2D PbSnTe2 (SnS prototype), top Sn+Te, bottom Pb+Te, uniform polarization reversal at fixed lattice, s is the path length over all atoms; r2SCAN+rVV10 (remark: not checked against measurements); ΔE(s = 0 → 0.05 Å) 0.7 meV per 4-atom cell; ΔE(s = 0 → 0.1 Å) 2.1 meV per 4-atom cell; ΔE(s = 0 → 0.16 Å) 3.0 meV per 4-atom cell; ΔE(s = 0 → 0.23 Å) 3.2 meV per 4-atom cell; ΔE(s = 0 → 0.27 Å) 3.1 meV per 4-atom cell; ΔE(s = 0 → 0.31 Å) 2.8 meV per 4-atom cell